With HSE06//r2SCAN+rVV10, we obtain for the removal of one surface atom as H2O(g) on SiO2(101) (α-cristobalite, 4.9 single silanols per nm² as prepared) after adsorption of HF to a coverage of 0.6 per nm² (1.63 nm² cell) (remark: not checked against measurements; an upper bound) an energy required for removal at the least strongly held site found, any ligands being taken from the surface of 0.55 eV.